Computed values

Within DFT (PBEsol), orthorhombic Y4BiSb3 [Cmmm] (at 1 GPa) is found to have a calculated band gap of 0.0 eV.
Within HSE06+D3(BJ), triclinic C6H14AgN4O12 [P-1] (+2% biaxial strain in the (001) plane) is found to have a calculated band gap of 0.0 eV.
tetragonal NaCu2InTiSe4 [P-42m] was studied in DSH, where its calculated band gap equals 2.4 eV.
Within hybrid DFT (HSE06), hexagonal VAu3 [P63/mmc] (remark: not the ground state) is found to have a calculated band gap of 0.0 eV.
rhombohedral Nb2GeSe2 [R-3m] (-3.6% uniaxial strain along [1-100]) was studied in DFT (LDA), where its calculated band gap equals 0.0 eV.
monoclinic Ba4Au2SbP [P2/m] was studied in DFT (PBEsol), where its calculated band gap equals 0.3 eV.
monoclinic Sb2STe2 [P2/m] (+2% uniaxial strain along [010], other dimensions held) was studied in rev-vdW-DF2, where its calculated band gap equals 0.0 eV.
monoclinic Bi3SbSe2Te4 [Pm] (+2% biaxial strain in the (010) plane, other dimensions held) was studied in TM, where its calculated band gap equals 0.4 eV.